Calculated properties

DFT-PBEsol gives Sc3PdGaSn (space group I4/mmm) a mean atomic volume of 19.3 Å³ per atom.
DFT-r2SCAN gives Sn substituting for Si (SnSi) in LaPd2Al4Si (space group P4/nmm) (substitution level 1/4) an energy of substitution of 0.45 eV.
N12 gives a neutral Ba vacancy (VBa) in Ba2Pd4SnSb3 (space group P-4m2) (cell size N_atoms = 30) an electronic density of states near the Fermi level (within about 0.4 eV) of 0.558 states/eV per atom.
DFT-HSE06 gives the (110) MgAuIn surface (space group F-43m) (thickness t = 9.1 Å) (remark: doubtful: it includes the strain energy of another functional's geometry) a surface energy γ of 0.80 J/m².
DFT-PBEsol predicts that W2O3 (space group R-3c) has an electronic density of states near the Fermi level (within about 0.4 eV) of 0.119 states/eV per atom.
PET-OMat-S (machine-learned potential) gives HfZrTa2Nb2 (space group Cm) a mean atomic volume of 19.6 Å³ per atom.
DFT (LDA) predicts that B substituting for C (BC) (site 5 of 6) in Ta2TiSi3C6 (space group P3m1) (substitution level 1/18) (remark: doubtful: it includes the strain energy of another functional's geometry) has an energy of substitution of 1.34 eV.
DFT-HSE06 gives the (11-20) surface of BaPdP (space group P-6m2) (6.2 Å film) a WF of 2.71 eV.
HSE12s gives the (111) Na2PdH6 surface (space group Fm-3m) (thickness t = 8.3 Å) (remark: doubtful: it includes the strain energy of another functional's geometry) a surface energy γ of 0.17 J/m².
DFT-HSE06 gives neutral Pt on the Si site (PtSi) (next to 3 Ir, 1 Pt and 5 Zr) in Zr2IrPtSi2 (space group Pmn2_1) (cell size N_atoms = 24) an electronic density of states near the Fermi level (within about 0.4 eV) of 0.395 states/eV per atom.
DFT (LDA) predicts that a sheet of ZrPtSe4 (space group C2/m) (1 layer) (remark: doubtful: it includes the strain energy of another functional's geometry) has a formation energy from the elements of -0.79 eV/atom.
DFT (LDA) predicts that Ca6AlFeO2 (space group Fm-3m) has a calculated band gap of 0.00 eV.
rVV10 predicts that a 2D form of TiTe2 (space group R-3m) (4L) has an electronic density of states near the Fermi level (within about 0.2 eV) of 0.505 states/eV per atom.
DFT-PBEsol predicts that Mo substituting for Si (MoSi) in TiSi2 (space group P3_212) (substitution level 1/18) has an electronic density of states near the Fermi level (within about 0.4 eV) of 0.482 states/eV per atom.
r2SCAN+D3(BJ) predicts that vanadium substituting for Nb in NbW2S3Se3 (space group P3m1) (substitution level 1/4) has an electronic density of states near the Fermi level (within about 0.4 eV) of 0.126 states/eV per atom, a DOS spin polarization near EF of -37.24 %, a total spin moment per cell of 3.578 μ_B and a maximum local spin moment of 1.355 μ_B.
DFT-PBEsol predicts that a neutral H interstitial defect (H_i) in Mn2RuC6N6 (space group P-31m) (30-atom cell, chemical potentials of the pure elements) has an E_f of 0.93 eV.
HISS gives the (110) surface of TaIrZn2 (space group F-43m) (13.1 Å film) a calculated band gap of 0.00 eV.
EV93 gives the (11-20) TaNb2VN4 surface (space group P-6m2) (thickness t = 7.2 Å) a net magnetic moment μ of 0.18 μB per atom.
HISS gives a film, in (11-20) orientation, of IrCo2Ni (thickness ≈ 8 Å) (remark: doubtful: the run may have ended in a false, metastable or unconverged electronic or spin state) a WF of 4.36 eV.
DFT-PBEsol gives Ru17PtRh6 (space group C2) an electronic density of states near the Fermi level (within about 0.4 eV) of 0.941 states/eV per atom.
DFT-HSE06 gives the (110) V3Cr surface (space group P4/mmm) (thickness t = 8.2 Å) an electronic density of states near the Fermi level (within about 0.2 eV) of 0.737 states/eV per atom.
DFT-PBEsol predicts that the (11-20) HfZr2N surface (space group R-3m) (thickness t = 8.0 Å) has an electronic density of states near the Fermi level (within about 0.2 eV) of 1.142 states/eV per atom.
DFT (LDA) gives SrCF (space group C2/m) a wavenumber of the lowest-lying optical phonon at the Brillouin zone centre (negative if imaginary) of 84.03 cm-1.
In the lab, bulk Ca3N2 (α, anti-bixbyite, Ia-3) shows a band gap of 1.55 eV. TASK gives the (10-10) beta-Ca3N2 surface (thickness t = 7.1 Å) a calculated lowest direct band-gap energy E_dir of 0.357 eV.
DFT (LDA) gives Ag4Au4Al (space group Cm) an electronic density of states near the Fermi level (within about 0.4 eV) of 0.289 states/eV per atom.
HSE06+D3(BJ) predicts that WVS3Te (space group P3m1) has a maximum local spin moment of 1.199 μ_B.
DFT-r2SCAN gives the (101) VIr2 surface (space group I4_1/amd) (thickness t = 11.2 Å) a net magnetic moment μ of 0.11 μB per atom.
DFT-r2SCAN gives a neutral Cu self-interstitial (Cu_i) in Sc5Cu2 (space group C2/c) (cell size N_atoms = 28) an electronic density of states near the Fermi level (within about 0.4 eV) of 0.891 states/eV per atom.
DFT-HSE06 predicts that the (11-20) Pb4GeTe5 surface (space group R-3m) (thickness t = 8.9 Å) has an electron affinity of 3.71 eV.
r2SCAN-L gives Pd3PtSn8 (space group Pm-3m) a mean atomic volume of 23.3 Å³ per atom.
DFT-r2SCAN predicts that the (11-20) PtAg2Cu4 surface (space group R3m) (thickness t = 6.8 Å) has a WF of 4.35 eV.
DFT-r2SCAN gives the (11-20) surface of Ti4Co3Pd (space group R-3m) (4.2 Å film) (remark: doubtful) an electronic density of states near the Fermi level (within about 0.2 eV) of 0.694 states/eV per atom, a DOS spin polarization near EF of 1.05 % and a maximum local spin moment of 1.192 μ_B.